Calculated properties

Task: estimate the HSE06+SOC result for holes in AgCuIn₂Se₄ in #82.
Answer: 300 K Seebeck coefficient when doped to 1e+18 carriers per cubic centimeter 504 μV K⁻¹, 300 K Seebeck coefficient when doped to 1e+19 carriers per cubic centimeter 309 μV K⁻¹, 300 K Seebeck coefficient when doped to 1e+20 carriers per cubic centimeter 138 μV K⁻¹ and 300 K Seebeck coefficient when doped to 1e+21 carriers per cubic centimeter 56 μV K⁻¹

Q: What does r2SCAN give for VNiPt in Imm2?
A: The platinum electric field gradient (Vzz) is 13.2 ×10²¹ V/m² and the asymmetry parameter η of the Pt EFG tensor is 0.07.

Task: estimate the r2SCAN result for a-Bi₀.₅₅Pb₀.₂₇Si₀.₁₈O₁.₄₅₅ (remark: a learned potential made the glass).
Answer: static relative permittivity εr 19.847

Q: What does r2SCAN give for neutral V_Al in 3R-cuprous aluminate (under aluminum-rich conditions)?
A: The formation energy of the unrelaxed defect is 11.14 eV.

Task: estimate the r2SCAN+SOC result for Ni₂RhPd in #123.
Answer: local orbital moment on Rh for spin quantisation along the c axis 0.069 μB, local orbital moment on Pd for spin quantisation along the c axis 0.034 μB, Rh orbital moment for magnetization along the a axis 0.072 μB and Pd orbital moment for magnetization along the a axis 0.030 μB

Q: What does r2SCAN give for Mg₂PtAl₃ in #194?
A: The platinum electric field gradient (Vzz) is -18.7 ×10²¹ V/m² and the asymmetry parameter η of the Pt EFG tensor is 0.00.

Task: estimate the r2SCAN+rVV10 shifted to the HSE06 gap result for C₇H₈N₂O₂ in #2.
Answer: Abbe number 11

Q: What does r2SCAN give for calcium metaborate(I) (calculated at 300 K)?
A: The phonon frequency at which cumulative κ_lat reaches 50% of the total is 180 1/cm.

Task: estimate the r2SCAN+SOC result for electrons in gamma-diindium triselenide in #169.
Answer: highest power factor normalised by the relaxation time at 900 K with a Seebeck coefficient of magnitude no less than 100 microvolts per K 8.2 ×10¹⁰ W/(m K² s)

Task: estimate the r2SCAN result for Mn₂N (dimanganese nitride) in #63.
Answer: avg. Bader vol. (Mn) 11.5 Å3 and avg. Bader vol. (N) 10.3 Å3

Task: estimate the r2SCAN+SOC result for NbVCo₂ in #123.
Answer: anisotropy constant K -0.051 MJ/m³ and magnetocrystalline energy -0.0056 meV per magnetic atom

Q: What does r2SCAN+SOC give for TiCrGeC in #164?
A: The anisotropy constant K is -0.17 MJ/m³ and the magnetocrystalline energy is -0.053 meV per magnetic atom.

Task: estimate the r2SCAN+rVV10 result for KAg₂IrBr₈ in #2.
Answer: silver electric field gradient (Vzz) -1.59 ×10²¹ V/m²

Task: estimate the r2SCAN+rVV10 result for Fd-3m Si(111) on Fm-3m K2PdCl6(111).
Answer: work of separation 1.53 J/m2 and interfacial dipole shift -1.58 eV

Q: What does r2SCAN give for the 197Au Mössbauer spectrum of Pd₅AuGe in #123?
A: The Au quadrupole splitting is 0.28 mm/s, the gold electric field gradient (Vzz) is 2.61 ×10²¹ V/m² and the asymmetry parameter η of the Au EFG tensor is 0.00.

Q: What does r2SCAN give for La₆Ru₃Au in #11?
A: The gold electric field gradient (Vzz) is -3.70 ×10²¹ V/m², the asymmetry parameter η of the Au EFG tensor is 0.13, the Au quadrupolar coupling constant CQ (absolute value) is 49.0 MHz and the highest ν_NQR(Au) is 24.6 MHz.